First-principles data

When RbMg4P2Sb [P4/mmm, No. 123] is calculated with DFT (PBEsol), the energy of formation is -0.54 eV per atom.